{"formula": "GaEt3 adsorbed on bare θ-TaN(0001), ending in Ta", "case": "molecular adsorption, coverage 1.12 nm⁻²", "xc": "r2SCAN+rVV10", "remark": "the surface is metastable, as it has a lower form; at best metastable, as a reacted form is lower in r2SCAN+rVV10", "shortest bond from adsorbate Ga to surface Ta [Å]": 2.72, "shortest bond from adsorbate C to surface Ta [Å]": 2.35, "shortest bond from adsorbate H to surface Ta [Å]": 2.00, "largest Δd(Ga-C) on adsorption [Å]": 0.240, "largest Δd(C-H) on adsorption [Å]": 0.098}